First-principles data

* LaNiGa2 (space group Cmmm), +2.4% uniaxial strain along [010]: GGA-PBE lattice constant a 4.248 Å, lattice constant b 18.15 Å, lattice constant c 4.215 Å, density 6.887 g/cm³, mean distance to the nearest neighbour 2.670 Å, shortest distance from Ga to its first shell of neighbours 2.478 Å
* Pb2HfTiO6 (space group I4mm), under biaxial strain of -2% in the (100) plane: r²SCAN lattice constant c 8.069 Å, density 9.460 g/cm³, mean distance to the nearest neighbour 2.067 Å, shortest distance from Hf to its first shell of neighbours 1.961 Å, longest distance from Hf to its first shell of neighbours 2.183 Å, strain normal to the (100) plane 1.455 %
* Ti2SiGe (space group P2/m), +1.5% biaxial strain in the (001) plane: GGA-PBEsol lattice constant a 2.866 Å, lattice constant b 3.828 Å, lattice constant c 5.595 Å, density 5.399 g/cm³, mean distance to the nearest neighbour 2.620 Å, shortest distance from Si to its first shell of neighbours 2.601 Å
* L10 FePd: GGA-PBE Drude plasma energy (along c) 6.283 eV, resistivity times mean free path, ρλ (mean over directions) 8.085 10⁻¹⁶ Ω m², resistivity times mean free path, ρλ (in the basal plane) 7.615 10⁻¹⁶ Ω m², resistivity times mean free path, ρλ (along c) 9.223 10⁻¹⁶ Ω m²